compound, space group, theory, result
AuOsBr6, C2/m, r2SCAN+rVV10, magnitude of CQ(Os) 266 MHz; highest Os NQR frequency 135 MHz
Li₂HgGa₂Cl₆, P1̄, r2SCAN+rVV10, magnitude of CQ(Hg) 84.6 MHz; highest Hg NQR frequency 43.7 MHz
La₂AuGa₁₂, P4/nbm, r2SCAN, magnitude of CQ(Au) 85.7 MHz; highest Au NQR frequency 42.9 MHz
Ca3IrIn3Ge2, P-62m, r2SCAN, magnitude of CQ(Ir) 129 MHz; highest Ir NQR frequency 64.5 MHz